Simulation summary

formula & symmetry & case & theory & result & experiment \\
\hline
hcp erbium metal & - & - & HSE06 hybrid DFT & mean density of states in a window of roughly ±0.2 eV centred on E$_F$ 0.589 states/eV per atom; spin polarization near E$_F$ -11.65 %; maximum site-projected spin moment 3.442 μ_B & ordered moment = 9 μB (hcp, for Er, neutron diffraction) \\
TiNi$_4$Cu$_3$ & I4/mmm & (100) facet, 9.1 Å film & HSE06 hybrid DFT & mean density of states in a window of roughly ±0.2 eV centred on E$_F$ 0.350 states/eV per atom & - \\
L12 ZrPt$_3$ & - & - & DFT (PBEsol) & mean density of states in a window of roughly ±0.2 eV centred on E$_F$ 0.163 states/eV per atom; mean carrier speed at the Fermi energy 3.787 10⁵ m/s & - \\
Ti$_2$NbCN$_2$ & I4/mmm & - & HSE06 hybrid DFT & mean density of states in a window of roughly ±0.2 eV centred on E$_F$ 0.275 states/eV per atom & - \\